DFT results

Hf2TiTe6 in R-3, neutral Cu interstitial, 36-atom cell, from the pure elements
functional: PET-OMat-S (machine-learned potential)
remark: doubtful: it includes the strain energy of another functional's geometry
defect formation energy: 0.36 eV

monoclinic Ti₇ZrC₄ in Pm, no. 6, neutral titanium vacancy defect (site 3 of 5), 36-atom supercell, referenced to the pure elements
functional: HSE06
remark: doubtful: it includes the strain energy of another functional's geometry
defect formation energy: 4.59 eV

monoclinic GaIn₅PSb₅ in Cm, no. 8, neutral antimony vacancy defect (site 2 of 5), 36-atom supercell, referenced to the pure elements
functional: PET-OMAD-S (machine-learned potential)
defect formation energy: 1.89 eV

trigonal Cd₃Mg₃STe₅ in P3m1, no. 156, neutral sulfur vacancy defect, 48-atom supercell, referenced to the pure elements
functional: PBEsol
defect formation energy: 2.46 eV

tetragonal GaCu₂Ni₅ in I4/mmm, no. 139, neutral gallium vacancy defect, 32-atom supercell, referenced to the pure elements
functional: r2SCAN
defect formation energy: 3.00 eV

trigonal Mo₂Ti₂S₇Te in P3m1, no. 156, neutral tellurium on the sulfur site (site 6 of 7), 36-atom supercell, referenced to the pure elements
functional: rVV10
defect formation energy: 1.23 eV

Cu2InAlO4 in Pmma, neutral In vacancy, 32-atom cell, from the pure elements
functional: AM05
remark: doubtful: it includes the strain energy of another functional's geometry
defect formation energy: 5.42 eV

cubic PdGeTe in P2₁3, no. 198, neutral palladium on the tellurium site, 24-atom supercell, referenced to the pure elements
functional: PET-OMat-S (machine-learned potential)
defect formation energy: 1.24 eV